Formula	Space group	System	Method	Distance between the Ni-Al neighbours that the load stretches most (at 0% shear strain) [Å]	Distance between the Ni-Al neighbours that the load stretches most (at 1.4% shear strain) [Å]	Distance between the Ni-Al neighbours that the load stretches most (at 3.5% shear strain) [Å]	Distance between the Ni-Al neighbours that the load stretches most (at 7% shear strain) [Å]	Distance between the Ni-Al neighbours that the load stretches most (at 10.5% shear strain) [Å]
NiAl	Pm-3m	in shear on (112) along [11-1], other stresses relaxed	r2SCAN	2.477	2.482	2.492	2.512	2.539